Simulation summary

- α-Al₂O₃, N-Cu pair (N_O–Cuᵢ), charge +2, spin 1, about C1 symmetry, nucleus: O with 1 Cu at 1.93 Å and 4 Al at 1.93 to 2.09 Å, 1.93 Å from the atom with the most spin, mean of 2 alike: PBEsol on HSE06 geometries isotropic ¹⁷O hyperfine coupling a -19.5 MHz, axial ¹⁷O hyperfine coupling b (A∥ = a + 2b) -13.4 MHz, net spin on the atom (in its Voronoi cell) 0.156 electrons
- polar orthorhombic HfO₂ in Pca2₁, Al-Y pair (Al_Hf–Y_Hf), charge -1, spin 1/2, about C1 symmetry, nucleus: O with 2 Hf at 2.05 to 2.09 Å and 1 Y at 2.13 Å, 2.93 Å from the atom with the most spin: DD-PBE0 on HSE06 geometries (remark: this charge is never the stable one; the electron may be partly the host's own) isotropic ¹⁷O hyperfine coupling a -3.36 MHz, axial ¹⁷O hyperfine coupling b (A∥ = a + 2b) -3.36 MHz, net spin on the atom (in its Voronoi cell) 0.018 electrons
- monoclinic ZrO₂, Hf-Ta pair (Hf_Zr–Ta_Zr), charge 0, spin 1/2, about C1 symmetry, nucleus: O with 1 Ta at 2.12 Å, 1 Hf at 2.16 Å and 2 Zr at 2.26 to 2.28 Å, 2.12 Å from the atom with the most spin: PBEsol on HSE06 geometries isotropic ¹⁷O hyperfine coupling a 1.56 MHz, axial ¹⁷O hyperfine coupling b (A∥ = a + 2b) -2.29 MHz, quadrupole coupling eQVzz/h of ¹⁷O 1.06 MHz, net spin on the atom (in its Voronoi cell) 0.027 electrons
- hexagonal La₂O₃, substitutional C impurity at the O site, charge 0, spin 1, on the O site with 6 La at a mean 2.73 Å, about C2h symmetry, nucleus: O with 4 La at 2.34 to 2.44 Å, 5.08 Å from the atom with the most spin, mean of 2 alike: HSE isotropic ¹⁷O hyperfine coupling a -1.30 MHz, axial ¹⁷O hyperfine coupling b (A∥ = a + 2b) -0.53 MHz, quadrupole coupling eQVzz/h of ¹⁷O -0.51 MHz, field-gradient asymmetry η 0.10, net spin on the atom (in its Voronoi cell) 0.005 electrons, net p spin on the atom (in its PAW sphere) 0.005 electrons
- β-Ga2O3 in C2/m, Be on Ga's site next to Li on Ga's site, charge -2, spin 1/2, on the Ga site with 4 O at a mean 1.84 Å and the Ga site with 6 O at a mean 2.00 Å, about C1 symmetry, nucleus: O with 1 Be at 1.66 Å and 2 Ga at 1.93 Å, 2.6 Å from the atom with the most spin: DD-PBE0 on HSE06 geometries isotropic ¹⁷O hyperfine coupling a -6.37 MHz, axial ¹⁷O hyperfine coupling b (A∥ = a + 2b) -7.24 MHz, quadrupole coupling eQVzz/h of ¹⁷O 4.77 MHz, net spin on the atom (in its Voronoi cell) 0.039 electrons
- zircon-type HfSiO₄, Al-Si pair (Al_Si–Si_Hf), charge -2, spin 1/2, about C1 symmetry, nucleus: O with 1 Si at 1.60 Å and 1 Hf at 2.14 Å, 2.42 Å from the atom with the most spin: HSE isotropic ¹⁷O hyperfine coupling a -90.9 MHz, axial ¹⁷O hyperfine coupling b (A∥ = a + 2b) -7.42 MHz, quadrupole coupling eQVzz/h of ¹⁷O 2.66 MHz, field-gradient asymmetry η 0.82, net spin on the atom (in its Voronoi cell) 0.063 electrons, net s spin on the atom (in its PAW sphere) 0.010 electrons
- tetragonal GeO₂, substitutional Cu impurity at the Ge site, charge +1, spin 2, about C2v symmetry, nucleus: O with 3 Ge at 1.89 to 1.90 Å, 3.43 Å from the atom with the most spin, mean of 4 alike: PBEsol on HSE06 geometries (remark: not a gapped ground state in this method) isotropic ¹⁷O hyperfine coupling a -0.18 MHz, axial ¹⁷O hyperfine coupling b (A∥ = a + 2b) -1.46 MHz, quadrupole coupling eQVzz/h of ¹⁷O 7.21 MHz, net spin on the atom (in its Voronoi cell) 0.038 electrons
- ordered Hf₀.₅Zr₀.₅O₂ in Pc, substitutional Cr impurity at the Hf site, polar orthorhombic phase, Hf and Zr in alternate (001) planes, charge 0, spin 1, about C1 symmetry, nucleus: O with 1 Cr at 1.87 Å and 2 Zr at 2.08 to 2.21 Å, 1.87 Å from the atom with the most spin: PBEsol on HSE06 geometries isotropic ¹⁷O hyperfine coupling a 2.45 MHz, axial ¹⁷O hyperfine coupling b (A∥ = a + 2b) -4.00 MHz, quadrupole coupling eQVzz/h of ¹⁷O -3.72 MHz, net spin on the atom (in its Voronoi cell) 0.010 electrons
- rock salt MgO, F-vacancy pair (F_O–Va_Mg), charge 0, spin 1/2, about C4v symmetry, nucleus: O with 5 Mg at 2.14 to 2.23 Å, with the most spin: DD-PBE0 on HSE06 geometries (remark: HSE06, which gave the structure, may spread the hole too far) isotropic ¹⁷O hyperfine coupling a -53.2 MHz, axial ¹⁷O hyperfine coupling b (A∥ = a + 2b) -125 MHz, quadrupole coupling eQVzz/h of ¹⁷O -15.9 MHz, net spin on the atom (in its Voronoi cell) 0.849 electrons
- B4 ZnO, Ag-Si pair (Ag_Zn–Si_Zn), charge +2, spin 1/2, about C1 symmetry, nucleus: O with 3 Zn at 1.95 to 1.98 Å and 1 Ag at 2.06 Å, 2.06 Å from the atom with the most spin: PBEsol on HSE06 geometries isotropic ¹⁷O hyperfine coupling a -9.89 MHz, axial ¹⁷O hyperfine coupling b (A∥ = a + 2b) -21.0 MHz, quadrupole coupling eQVzz/h of ¹⁷O -1.91 MHz, net spin on the atom (in its Voronoi cell) 0.131 electrons
- α-quartz SiO2 in P3221, Ga on Si's site next to interstitial Li, charge -1, spin 1/2, about C1 symmetry, nucleus: O with 1 Si at 1.58 Å, 1 Li at 1.80 Å and 1 Ga at 2.11 Å, 2.11 Å from the atom with the most spin: HSE (remark: this charge is never the stable one) isotropic ¹⁷O hyperfine coupling a -149 MHz, axial ¹⁷O hyperfine coupling b (A∥ = a + 2b) -20.5 MHz, quadrupole coupling eQVzz/h of ¹⁷O -2.66 MHz, field-gradient asymmetry η 0.62, net spin on the atom (in its Voronoi cell) 0.140 electrons, net s spin on the atom (in its PAW sphere) 0.016 electrons
- cubic Y₂O₃ in Ia3̄, N-vacancy pair (N_O–Va_O), charge +2, spin 1/2, about C1 symmetry, nucleus: O with 4 Y at 2.22 to 2.42 Å, 4.16 Å from the atom with the most spin: PBEsol on HSE06 geometries isotropic ¹⁷O hyperfine coupling a -3.19 MHz, axial ¹⁷O hyperfine coupling b (A∥ = a + 2b) -4.20 MHz, quadrupole coupling eQVzz/h of ¹⁷O -1.09 MHz, net spin on the atom (in its Voronoi cell) 0.027 electrons